{"compound": "zinc orthostannate (Zn2SnO4)", "space_group": "Cmmm, No. 65", "method": "hybrid DFT (HSE06)", "formation energy from the elements [eV atom⁻¹]": -1.6}
{"compound": "Sc8GeAs5", "space_group": "I-4, No. 82", "system": "Sb replacing As (site 1 of 2), 1 out of 10", "method": "r²SCAN+rVV10", "substitution energy E_sub [eV]": 1.1}
{"compound": "VCr", "space_group": "Imma", "system": "(110) surface, 5.8 Å film", "method": "OFR2", "density of states N(E) averaged over approximately E_F ± 0.2 eV [states/eV per atom]": 1.196}
{"compound": "BaIn2Ga", "space_group": "Amm2", "system": "(010) surface, 5.0 Å film", "method": "DFT (r2SCAN)", "γ_surf [J m⁻²]": 0.5}
{"compound": "MgV2Rh3 (101)", "space_group": "P4/mmm, No. 123", "system": "10.9 Å slab", "method": "optB88-vdW", "calculated electronic band gap [eV]": 0.0}
{"compound": "IrSn2", "space_group": "Fm-3m, No. 225", "system": "Bi replacing Sn, 1 out of 16", "method": "PET-OMAD-S (machine-learned potential)", "substitution energy E_sub [eV]": 0.7}
{"compound": "LaNi2GeN (100)", "space_group": "Cmcm, No. 63", "system": "5.5 Å slab", "method": "hybrid DFT (HSE06)", "calculated electronic band gap [eV]": 0.0}
{"compound": "Mg2PtSn", "space_group": "P4/mmm", "system": "Al substituting for Pt, 1 in 8", "method": "MGGAC", "density of states N(E) averaged over approximately E_F ± 0.4 eV [states/eV per atom]": 0.331}
{"compound": "TiNbCN", "space_group": "I41md, No. 109", "method": "DFT (PBEsol)", "remark": "without LO-TO splitting", "highest Γ-point phonon frequency [cm-1]": 667}
{"compound": "2H-NbSe2", "space_group": "P63/mmc", "method": "DFT-LDA", "density of states N(E) averaged over approximately E_F ± 0.4 eV [states/eV per atom]": 0.738}
{"compound": "Mg5BeS3Te3", "space_group": "Cm, No. 8", "method": "DFT (r2SCAN)", "formation energy from the elements [eV atom⁻¹]": -1.2}
{"compound": "AgIn8", "space_group": "I4/mmm", "system": "(110) surface, 13.9 Å film", "method": "hybrid DFT (HSE06)", "workfunction [eV]": 4.1}
{"compound": "ZrTi3CrC5", "space_group": "R3m, No. 160", "method": "DFT (PBEsol)", "density of states N(E) averaged over approximately E_F ± 0.4 eV [states/eV per atom]": 0.364}
{"compound": "CrCoGe", "space_group": "P63/mmc, No. 194", "method": "HSE12s", "remark": "doubtful: the run may have ended in a false, metastable or unconverged electronic or spin state", "density of states N(E) averaged over approximately E_F ± 0.4 eV [states/eV per atom]": 0.455, "DOS spin polarization near E_F [%]": -14.17, "maximum local spin moment [μ_B]": 3.279}
{"compound": "Cd3Zn2S3Te2 (100)", "space_group": "I-4m2, No. 119", "system": "4.2 Å slab", "method": "PET-OMat-S+D3(BJ) (machine-learned potential)", "γ_surf [J m⁻²]": 0.4}
{"compound": "SrLaAsS (11-20)", "space_group": "R3m, No. 160", "system": "6.5 Å slab", "method": "GW (G0W0 from PBEsol)", "calculated direct band gap [eV]": 1.417}
{"compound": "Y8Te", "space_group": "P-62m, No. 189", "system": "neutral interstitial Te, supercell size: 27 atoms", "method": "hybrid DFT (HSE06)", "density of states N(E) averaged over approximately E_F ± 0.4 eV [states/eV per atom]": 0.825}
{"compound": "Ga6NP2As3", "space_group": "Pm, No. 6", "system": "In replacing Ga (site 6 of 6), 1 out of 12", "method": "DFT (PBEsol)", "substitution energy E_sub [eV]": 0.7}
{"compound": "YFeGe", "space_group": "I4/mmm, No. 139", "method": "DFT (PBEsol)", "lattice constant a [Å]": 4.010, "lattice parameter c [Å]": 13.29, "density [g/cm^3]": 6.755, "mean nearest-neighbor separation [Å]": 2.575, "minimum atomic pair distance r_min [Å]": 2.449}
{"compound": "CdAlAsS", "space_group": "R3m", "method": "hybrid DFT (HSE06)", "lattice constant a [Å]": 4.064, "lattice parameter c [Å]": 20.08, "density [g/cm^3]": 4.274, "mean nearest-neighbor separation [Å]": 2.403, "avg. distance from Al to its 4 NNs [Å]": 2.422}
{"compound": "Y2Ga3Al3", "space_group": "R-3m, No. 166", "method": "HISS", "density of states N(E) averaged over approximately E_F ± 0.4 eV [states/eV per atom]": 0.288}
{"compound": "BaMgS2", "system": "film with its surfaces parallel to the (001) planes, thickness ≈ 9 Å, indices referred to the ordered cell, Ca substituted for the outermost Ba", "method": "TASK", "valence band maximum below the vacuum level [eV]": 5.2}
{"compound": "AsP3", "space_group": "R3, No. 146", "system": "neutral interstitial P, 36-site supercell, μ_P at the P-rich limit", "method": "hybrid DFT (HSE06)", "remark": "doubtful: it includes the strain energy of another functional's geometry", "E_form [eV]": 2.4}
{"compound": "Ca3Pt2In3", "space_group": "P-62m", "method": "vdW-DF-cx", "remark": "doubtful: it includes the strain energy of another functional's geometry", "formation energy from the elements [eV atom⁻¹]": -0.7}
{"compound": "Fe2Co4Si3Ge", "space_group": "Pmm2", "method": "DFT (r2SCAN)", "remark": "doubtful: it includes the strain energy of another functional's geometry", "enthalpy of mixing ΔH_mix from the Pmma end members FeCo2Ge2 and FeCo2Si2 [meV atom⁻¹]": 8.811}
{"compound": "orpiment (arsenic(III) sulfide)", "space_group": "P21/c, No. 14", "system": "Cd replacing As (site 2 of 2), 1 out of 16", "method": "DFT-LDA", "net magnetic moment of the simulation cell (spin only) [μ_B]": 0.940, "maximum local spin moment [μ_B]": 0.175}
{"compound": "AgCuInGaSe4", "space_group": "I-4, No. 82", "system": "Pb replacing Cu, 1 out of 4", "method": "hybrid DFT (HSE06)", "calculated largest E_g near the Fermi energy [eV]": 0.829, "calculated HOMO-LUMO gap [eV]": 0.000}
{"compound": "MoIr2Co", "space_group": "Cmcm, No. 63", "system": "neutral Co-on-Ir antisite defect, 32 atoms per supercell, pure elements as reference", "method": "PET-OMat-S (machine-learned potential)", "E_form [eV]": 0.5}
{"compound": "La3IrNi2Zn3 (10-10)", "space_group": "P-62m, No. 189", "system": "6.2 Å slab", "method": "DFT (PBEsol)", "density of states N(E) averaged over approximately E_F ± 0.2 eV [states/eV per atom]": 0.729}
{"compound": "La2MoO6", "space_group": "I41/acd, No. 142", "system": "vanadium replacing Mo, 1 out of 4", "method": "DFT (r2SCAN)", "net magnetic moment of the simulation cell (spin only) [μ_B]": 1, "maximum local spin moment [μ_B]": 0.095}
{"compound": "In2Al3N5", "space_group": "I-4m2, No. 119", "system": "neutral vacancy on the N sublattice (site 3 of 3), 50 atoms per supercell, pure elements as reference", "method": "DFT (PBEsol)", "E_form [eV]": 2.9}
{"compound": "Ti2CoZn (110)", "space_group": "P4/mmm, No. 123", "system": "4.2 Å slab", "method": "HISS", "remark": "doubtful: it includes the strain energy of another functional's geometry", "γ_surf [J m⁻²]": 1.9}